According to r²SCAN+rVV10 on rescaled rev-vdW-DF2 geometries, C at a subsurface interstitial site of Rh(111) (most stable subsurface site within 2.15 Å of the surface, 1.8 C per nm²) (remark: the same calculation in rev-vdW-DF2 missed its lab check on pure metals; the slab may have a lower magnetic state) has an absorption energy E_abs (C from gaseous CH4 minus 2 H2, negative values exothermic) of 1.82 eV and an E_rel with respect to C_ads of 0.34 eV.
At the RPBE on rescaled rev-vdW-DF2 geometries level, O at a subsurface interstitial site of the Al/Ir-terminated IrAl(110) surface (most stable subsurface site within 2.15 Å of the surface, 2.0 O per nm²) (remark: the same calculation in rev-vdW-DF2 missed its lab check on pure metals) shows an E_abs (O reference: H2O(g) − H2(g), exothermic if < 0) of 3.55 eV and an E_rel with respect to O_ads of 3.56 eV.
According to BEEF-vdW on rescaled rev-vdW-DF2 geometries, subsurface interstitial B under the Al-terminated θ-CuAl2(001) surface (1.4 B atoms/nm², most stable site 2.15 to 4.3 Å deep) (remark: the same calculation in rev-vdW-DF2 missed its lab check on pure metals) has a boron absorption energy (gas reference: BH3 minus 3/2 H2, negative for exothermic uptake) of 0.19 eV and an E_rel with respect to B_ads of 0.20 eV.
At the BEEF-vdW on rescaled rev-vdW-DF2 geometries level, S at a subsurface interstitial site of Mo(110) (S areal density 1.8 nm⁻², energetically preferred site between 2.15 and 4.3 Å deep) (remark: the same calculation in rev-vdW-DF2 missed its lab check on pure metals; metastable, as a structure with a displaced host atom lies over 1 eV lower) shows an E_abs (S reference: H2S(g) − H2(g), exothermic if < 0) of 4.22 eV and an E_rel with respect to S_ads of 7.14 eV.